Calculated properties

AlNiCuHf [No. 216], in the unit cell of HfPdNiAl / MS-PBEl / magnetic moment: 0.00 Bohr magnetons per atom
GaZnBaSi2 [No. 119] / r²SCAN / ΔHf: -0.32 eV per atom
Ti2HfNi [P4/mmm] / GGA-PBEsol / intrinsic resistivity at 300 K: 41.4 μΩ cm
AuNb [No. 51] / HSE / ΔHf: -0.09 eV per atom
RhSrGe3 [No. 107], at p = 10 GPa / rev-vdW-DF2 / density of states N(E) averaged over approximately EF ± 0.2 eV: 0.321 states/eV per atom
Zr3SSe3Te2 [P3m1] / rVV10 (remark: without LO-TO splitting) / highest-frequency Γ mode without LO–TO splitting: 282 1/cm
SnSiS4 [I-4] / PET-OMat-S (machine-learned potential) (remark: without LO-TO splitting) / highest-frequency Γ mode without LO–TO splitting: 510 1/cm
La8Se11S [No. 6] / MACE-MPA-0+D3(BJ) (machine-learned potential) / atomic volume: 27.1 Å³/atom
AuCsF6 [No. 166] / r²SCAN / atomic volume: 18.6 Å³/atom
CdMg3O4 [No. 187] / HSE / ΔHf: -2.27 eV per atom
YCsSe2 [No. 164] / LDA+SOC (remark: doubtful) / me*: 0.48 m_e
ZnAg2SiSe4 [No. 121], in the unit cell of Ag2ZnSiS4 / B3PW91 / calculated Eg: 2.23 eV
Pt2Ge [I4/mmm] / BEEF-vdW / atomic volume: 17.3 Å³/atom
HgSnS2 [No. 156] / r²SCAN (remark: doubtful: it relaxed to a cell whose proportions differ from the given one's by over 8%) / me*: 0.54 m_e
PbGa2CdAs4 [No. 121] / DFT-LDA / bulk modulus B: 63 GPa
Al2InAs2Sb [No. 8] / GGA-PBEsol / transverse acoustic velocity vT in polycrystalline form: 2.569 km/s / θD from the mean sound velocity: 285.8 K
MoRh2Zn [I4/mmm] / GGA-PBEsol / frequency of the lowest Γ-point optical mode (negative values denote imaginary frequencies): 143.7 1/cm / 300 K lattice-scattering resistivity in the basal plane: 21.52 μΩ cm / phonon resistivity ρph parallel to c at T = 300 K: 24.57 μΩ cm / EPC constant λ: 0.345 / conduction-electron mean free path at 300 K: 6.641 nm
Al3CuNiPdY3 [No. 174] / HSE (remark: doubtful: it includes the strain energy of another functional's geometry) / ΔHf: -0.72 eV per atom
CaZn2Al2 [P4/mmm] / r²SCAN / ΔHf: -0.31 eV per atom
NiV2 [No. 69], +1% equibiaxial strain in (010) / r²SCAN / lattice parameter b: 3.794 angstrom / lattice constant c: 11.82 angstrom / mass density: 7.270 g/cc / nearest-neighbor distance averaged over all atoms: 2.505 angstrom / min. V–1NN distance: 2.505 angstrom / largest V–ligand distance in the first coordination shell: 2.831 angstrom
NaICl2 [P63/mmc] / HSE / atomic volume: 33.1 Å³/atom
D022 Ni3Ta / GGA-PBEsol / 300 K lattice-scattering resistivity in the basal plane: 8.471 μΩ cm / phonon resistivity ρph parallel to c at T = 300 K: 12.40 μΩ cm / EPC constant λ: 0.153 / conduction-electron mean free path at 300 K: 14.73 nm
Zn5SSe4 [No. 119] / r2SCAN+D3(BJ)-ATM / me*: 0.14 m_e
Sn2AuNi [No. 164] / GGA-PBEsol (remark: without LO-TO splitting) / highest-frequency Γ mode without LO–TO splitting: 227 1/cm